Computed values

Calculations on an ordered monolayer of the phosphonic acid C6H7O3P (R-PO(OH)2 → RPO3H* + H*, R = phenyl, H* on a surface anion) on bare α-Al2O3(1-102) (2.74 molecules per nm², 2 per cell) with BEEF-vdW on rev-vdW-DF2 geometries (remark: this kind of calculation missed its lab check; such changes were mostly too negative; protons moved, so the layer isn't quite the equation's product) yield a work function change upon coating (vacuum level shift, no band bending) of -0.07 eV. Calculations on an ordered monolayer of the silanetriol C6H7F9O3Si (O-H* + R-Si(OH)3 → O-Si(OH)2R* + H2O, R = 1H,1H,2H,2H-perfluorohexyl) on OH/NH-terminated β-Si3N4(0001) (6.0 and 6.0 nm⁻², respectively) (2 molecules per square nanometre, with 1 in the computational cell) with r2SCAN+rVV10 on rev-vdW-DF2 geometries (remark: this kind of calculation missed its lab check; such changes were mostly too negative; the silanes aren't cross-linked) yield a work function change upon coating (vacuum level shift, no band bending) of -1.41 eV. With r2SCAN+rVV10 on rev-vdW-DF2 geometries, we obtain for an ordered monolayer of the alcohol C12H26O (R-OH → RO* + ½ H2, R = dodecyl) on clean silver (111) surface (4.63 molecules per square nanometre, with 1 in the computational cell) (remark: this kind of calculation missed its lab check; such changes were mostly too negative) a coating-induced work function change of -0.79 eV. Calculations on an ordered monolayer of the sulfonic acid C18H38O3S (R-SO3H → RSO3* + ½ H2, R = octadecyl) on bare Ta(110) (5.21 molecules per nm², 2 per cell) with optB88-vdW on rev-vdW-DF2 geometries (remark: this kind of calculation missed its lab check; such changes were mostly too negative; noisy by about 0.05 eV) yield a coating-induced work function change of -3.05 eV. With r2SCAN+rVV10 on rev-vdW-DF2 geometries, we obtain for an ordered monolayer of the phosphonic acid C12H24F3O3P (R-PO(OH)2 → RPO3H* + H*, R = 12,12,12-trifluorododecyl, H* on a surface anion) on adsorbate-free GaN(10-10) (2.43 molecules per square nanometre, with 2 in the computational cell) (remark: this kind of calculation missed its lab check; such changes were mostly too negative; protons moved, so the layer isn't quite the equation's product) a work function change upon coating (vacuum level shift, no band bending) of 1.11 eV. Calculations on an ordered monolayer of the carboxylic acid C3H6O2 (R-COOH → RCOO* + ½ H2, R = ethyl) on clean gold (111) surface (5.49 molecules per square nanometre, with 2 in the computational cell) with r2SCAN+rVV10 on rev-vdW-DF2 geometries (remark: this kind of calculation missed its lab check; such changes were mostly too negative; without the herringbone reconstruction) yield a coating-induced work function change of -0.73 eV. With BEEF-vdW on rev-vdW-DF2 geometries, we obtain for an ordered monolayer of the amine C8H19N (R-NH2 → RNH2*, R = octyl) on bare tetragonal SrTiO3(001), SrO-ended (4.95 molecules per square nanometre, with 3 in the computational cell) (remark: this kind of calculation missed its lab check; such changes were mostly too negative) a work function change upon coating (vacuum level shift, no band bending) of -0.55 eV. Calculations on an ordered monolayer of the phosphonic acid C11H23O3P (R-PO(OH)2 → RPO3H* + H*, R = undec-10-enyl, H* on a surface anion) on clean TiO2 anatase (101) (5.17 molecules per square nanometre, with 2 in the computational cell) with r2SCAN+rVV10 on rev-vdW-DF2 geometries (remark: this kind of calculation missed its lab check; such changes were mostly too negative; protons moved, so the layer isn't quite the equation's product) yield a work function change upon coating (vacuum level shift, no band bending) of -1.13 eV. With optB88-vdW on rev-vdW-DF2 geometries, we obtain for an ordered monolayer of the carboxylic acid C13H26O2 (R-COOH → RCOO* + ½ H2, R = dodecyl) on adsorbate-free ZrN(100) (3.82 molecules per square nanometre, with 2 in the computational cell) (remark: this kind of calculation missed its lab check; such changes were mostly too negative; noisy by about 0.05 eV) a coating-induced work function change of 0.20 eV. Calculations on an ordered monolayer of the sulfonic acid C12H26O3S (R-SO3H → RSO3* + H*, R = dodecyl, H* on a surface anion) on adsorbate-free AlN(10-10) (3.24 molecules per square nanometre, with 1 in the computational cell) with BEEF-vdW on rev-vdW-DF2 geometries (remark: this kind of calculation missed its lab check; such changes were mostly too negative) yield a work function change upon coating (vacuum level shift, no band bending) of -0.60 eV. Calculations on an ordered monolayer of the sulfonic acid C6H6O3S (R-SO3H → RSO3* + H*, R = phenyl, H* on a surface anion) on adsorbate-free MgO(100) (4.55 molecules per square nanometre, with 2 in the computational cell) with BEEF-vdW on rev-vdW-DF2 geometries (remark: this kind of calculation missed its lab check; such changes were mostly too negative) yield a work function change upon coating (vacuum level shift, no band bending) of 0.24 eV. With BEEF-vdW on rev-vdW-DF2 geometries, we obtain for an ordered monolayer of the amine C8H19N (R-NH2 → RNH2*, R = octyl) on clean rhodium (111) surface (5.36 molecules per square nanometre, with 1 in the computational cell) (remark: this kind of calculation missed its lab check; such changes were mostly too negative) a coating-induced work function change of -3.30 eV. Calculations on an ordered monolayer of the thiol C18H38S (R-SH → RS* + ½ H2, R = octadecyl) on clean cobalt (0001) surface (4.76 molecules per square nanometre, with 1 in the computational cell) with optB88-vdW on rev-vdW-DF2 geometries (remark: this kind of calculation missed its lab check; such changes were mostly too negative; noisy by about 0.05 eV) yield a coating-induced work function change of -1.82 eV. Calculations on an ordered monolayer of C6H6O (R-OH → RO* + H*, R = phenyl, H* on a surface anion) on uncoated rutile-phase SnO2(110) (4.66 molecules per square nanometre, with 2 in the computational cell) with optB88-vdW on rev-vdW-DF2 geometries (remark: this kind of calculation missed its lab check; sensitive to the slab's thickness; such changes were mostly too negative; may be far off, as the layer closes the slab's gap) yield a work function change upon coating (vacuum level shift, no band bending) of -2.52 eV. With optB88-vdW on rev-vdW-DF2 geometries, we obtain for an ordered monolayer of the carboxylic acid C7H5F9O2 (R-COOH → RCOO* + ½ H2, R = 1H,1H,2H,2H-perfluorohexyl) on adsorbate-free NiAl(110) (3.46 molecules per square nanometre, with 2 in the computational cell) (remark: this kind of calculation missed its lab check; such changes were mostly too negative; noisy by about 0.05 eV) a coating-induced work function change of -0.15 eV. Calculations on an ordered monolayer of the alcohol C18H38O (R-OH → RO* + ½ H2, R = octadecyl) on bare TiN(100) (3.74 molecules per nm², 1 per cell) with rev-vdW-DF2 (remark: this kind of calculation missed its lab check; such changes were mostly too negative) yield a coating-induced work function change of -0.01 eV.